Calculated properties

Compound	System	Functional	Result
one CO2 molecule on free-standing pristine hexagonal bilayer SiO2	at the transition state for passing through	HSE06-D3(BJ) on r²SCAN+rVV10 geometries	theoretical E_gap(Γ) for a sheet supercell of 84 atoms 7.35 eV
one CO2 molecule on free-standing monolayer h-BN with a triangular nine-atom hole (six B and three N) whose 9 rim atoms each carry one H	physisorbed configuration	HSE06-D3(BJ) on r²SCAN+rVV10 geometries	theoretical E_gap(Γ) for a sheet supercell of 96 atoms 5.22 eV